1. Br6SnSr (Fm-3m): HSE06 formation enthalpy -1.2 eV per atom
2. Cr3IrPt2Zr6 (Cmmm): MS1 (remark: doubtful: it includes the strain energy of another functional's geometry) ΔE_mix vs. P4/mmm Zr2CrPt and P4/mmm Zr2CrIr 0.401 meV per atom
3. Be2Cd2S3Se (P3m1): PET-OMat-S (machine-learned potential) volume 21 Å^3/atom
4. ordered Sc0.5In0.5N (R-3m): PET-OMAD-S (machine-learned potential) (remark: without LO-TO splitting) top zone-centre optical mode 570 cm^-1